crystal, symmetry, case, method, remark, result
Cs2Pb2STe2, C2/m, "(010) surface, 7.9 Å film", HSE, -, ionization potential 4.35 eV
Cd₃ZnSe₂Te₂, "Pm, no. 6", "neutral cadmium vacancy defect (Vac_Cd) (site 3 of 3), cell size N_atoms = 32", r²SCAN, "doubtful: the moment doesn't fit the electron count, so bands are partly filled on this k-mesh", total magnetic moment per cell 1.022 Bohr magnetons; maximum atom-resolved spin moment 0.153 Bohr magnetons
ordered In₀.₅Ga₀.₅P(010), "Cm, no. 8", 4.0 Å thick film, HSE, -, ionization potential 5.93 eV
Y₃Pd₈Cu, "Cm, no. 8", "neutral interstitial carbon atom (Cᵢ), cell size N_atoms = 36", optB88-vdW, -, DOS near EF (about ±0.4 eV) 0.455 states/eV per atom
Cs₄K₄Te₃Se, "I4mm, no. 107", -, r²SCAN, -, electron band mass 0.28 m_e
YSc₂GaN, "P4/mmm, no. 123", "neutral interstitial boron atom (Bᵢ), 30-atom supercell, referenced to the pure elements", SevenNet-0 (machine-learned potential), -, formation enthalpy -0.02 eV
Y3NiGa3Si2, P-62m, -, MS-B86bl, -, DOS near EF (about ±0.2 eV) 0.454 states/eV per atom
Ru₂Rh₃Co₅, "P3m1, no. 156", -, r²SCAN, -, a-axis lattice constant 2.637 Å; unit cell dimension c 20.68 Å
L10 CoNi(110), -, 6.9 Å thick film, r²SCAN+SOC, -, work function 4.65 eV
LaRh₂SbAs(100), "P4/nmm, no. 129", 4.4 Å thick film, r²SCAN, -, mean nearest-neighbour distance 2.530 Å; distance between the top and bottom atomic planes of the slab 3.144 Å; shortest interatomic distance d_min 2.365 Å
CoAgAl₂(110), "Fm3̄m, no. 225", 8.5 Å thick film, PET-OMat-S (machine-learned potential), -, surface energy σ 0.95 J/m^2
Y₂Ga₂Se, "R3̄m, no. 166", "substitutional iodine on the selenium site (I_Se), 1 of 7 replaced", HSE, -, DOS near EF (about ±0.4 eV) 0.177 states/eV per atom